When the (10-10) surface of C14 ZrAl2 (P63/mmc) (9.2 Å film) is calculated with MS2 (remark: doubtful: it includes the strain energy of another functional's geometry), the E_surf is 1.84 J/m2.
When the neutral H_{i} defect in rhombohedral ZnSiN2 (zinc silicon nitride) (R3m) (28-atom host supercell) is calculated with PBE+D3(BJ), the maximum change in position of a host atom is 0.240 angstrom.
We ran MACE-MPA-0 (machine-learned potential) on HfRu2IrO8 (P2/m) and found that its formation enthalpy is -1.66 eV per atom.
When monoclinic Pt3Al4 (C2/m) is calculated with DFT (PBE), the average distance between Pt and its 8 nearest neighbours is 2.643 angstrom.
We ran DFT (PBEsol) on monoclinic In4GaP2Sb3 (Cm) and found that its average distance between P and its 4 nearest neighbours is 2.551 angstrom.
We ran DFT (PBE) on orthorhombic AlIn2GaTe4 (I222) (remark: doubtful: it includes the strain energy of another functional's geometry) and found that its formation energy referenced to the I-42m phases of In3GaTe4 and Al3GaTe4 is 65.30 meV/atom.
When the (100) surface of Ge2Sb2Te5 (P-1) (10.2 Å film) is calculated with DFT (PBE), the EA is 4.26 eV.
We ran DFT (PBEsol) on a slab model of the (110) surface of Sn (tin) (film thickness ~10 Å) and found that its workfunction is 4.26 eV.
When the neutral V_{Pb} defect in trigonal Ag5Pb2O6 (P-31m) (26-atom supercell, referenced to the pure elements) is calculated with DFT-LDA (remark: doubtful: it includes the strain energy of another functional's geometry), the formation energy is 6.00 eV.
When CsRbNa4B2O6 (Pmm2) is calculated with DFT (PBE), the compression modulus is 46 GPa.
When orthorhombic WReCo2P2(100) surface (Pmn2_1) (3.8-Å-thick slab) is calculated with DFT (PBEsol), the average DOS within approximately ±0.2 eV of the Fermi level is 1.092 states/eV per atom.
We ran WC on the N_{O} defect (next to 2 Cr and 1 Mn) in monoclinic CrMnO4 (P2_1/m) (x_N = 12.5%) and found that its total magnetization of the cell is 9 Bohr magnetons and its largest local spin magnetic moment μ_spin is 2.683 Bohr magnetons.
We ran PET-MAD-S 1.6 (machine-learned potential) on tetragonal YSc4N5 (I4/m) (remark: without LO-TO splitting) and found that its highest Γ-point phonon frequency is 568 1/cm.
We ran DFT-LDA on cubic ordered Si0.875Ge0.125 (P-43m) and found that its Voigt–Reuss–Hill shear modulus is 64.29 GPa, its Hill-averaged Young's modulus is 157.1 GPa, its mixing energy relative to Si and Ge in the Fd-3m structure is 4.893 meV/atom, its Poisson's ratio (Hill) is 0.222, its empirically predicted hardness HV is 9.708 GPa and its vL (polycrystal) is 7.983 km s⁻¹.
We ran r2SCAN meta-GGA on rhombohedral Si2CGe(11-20) surface (R3m) (5.1-Å-thick slab) (remark: doubtful: it includes the strain energy of another functional's geometry) and found that its E_surf is 0.81 J/m2.
We ran rev-vdW-DF2 on a 2D sheet of rhombohedral GeSb2Se2Te2 (R3m) (1L) (remark: doubtful) and found that its EA is 5.27 eV.
We ran DFT-LDA on monoclinic GaAl5AsP5 (Cm) (remark: doubtful: it includes the strain energy of another functional's geometry) and found that its formation energy referenced to the C2/m phases of GaAl5As6 and GaAl5P6 is 5.631 meV/atom.
When the neutral Zn_{i} defect in trigonal MgCd2ZnO4 (P3m1) (32-atom host supercell) is calculated with DFT-LDA, the calculated E_gap (HOMO-LUMO) is 0.000 eV.
We ran DFT (PBE) on LiMgPdSn-type VFeCoSi and found that its formation enthalpy is -0.48 eV per atom.
When the (11-20) surface of In2PAs (R3m) (4.2 Å film) is calculated with DFT (PBEsol), the ionisation energy is 5.25 eV.
When trigonal ordered Mg0.5Zn0.5O(11-20) surface (P3m1) (8.2-Å-thick slab) is calculated with CHGNet 0.3.0 (machine-learned potential), the E_surf is 1.00 J/m2.
When In3Al3SbP5 (Cm) is calculated with DFT-LDA (remark: doubtful), the me* is 0.11 m0.
We ran PBE+D3(BJ) on a 2D sheet of rhombohedral GaS (gallium(II) sulfide) (R-3m) (1L) and found that its EA is 3.75 eV.
When monoclinic SiCO4 (Cc) is calculated with DFT (PBE), the a is 10.15 angstrom, the unit-cell parameter b is 7.281 angstrom, the length of lattice vector c is 4.411 angstrom, the density is 2.309 g/cm³, the mean NN distance is 1.457 angstrom and the β (conventional cell) is 113.3 deg.
When the Sb_{Te} defect in trigonal ordered MoSe1.5Te0.5 (P-3m1) (1 in every 6 substituted) is calculated with HSE06 hybrid DFT, the largest local spin magnetic moment μ_spin is 0.088 Bohr magnetons.
When orthorhombic RuNiGe2 (Pmn2_1) is calculated with PET-OMat-S (machine-learned potential), the min. optical phonon freq. at Γ (imag. as negative) is 95.78 1/cm.
We ran DFT (PBE) on a slab model of the (001) surface of Ni (nickel) (film thickness ~9 Å) and found that its workfunction is 4.95 eV.
We ran PBE+D3(BJ) on the neutral V_{S} defect (site 5 of 7) in trigonal Ta3NbS7Se (P3m1) (36-atom supercell, referenced to the pure elements) and found that its formation energy is 3.01 eV.
We ran DFT (PBE) on the (010) surface of Zr2Ti2VN5 (Immm) (4.4 Å film) (remark: not the ground state) and found that its average DOS within approximately ±0.2 eV of the Fermi level is 0.585 states/eV per atom, its DOS spin polarization near EF is 13.53 % and its largest local spin magnetic moment μ_spin is 0.927 Bohr magnetons.
When AgSe3 (Im-3m) is calculated with DFT (PBE), the calculated electronic band gap is 0.00 eV.
We ran DFT (PBE) on the (010) surface of CoNiGeSi (P21/m) (6.5 Å film) and found that its average DOS within approximately ±0.2 eV of the Fermi level is 0.728 states/eV per atom.
When the (10-10) surface of wurtzite BP (P63mc) (13.8 Å film) is calculated with rSCAN (remark: doubtful: it includes the strain energy of another functional's geometry), the E_surf is 1.61 J/m2.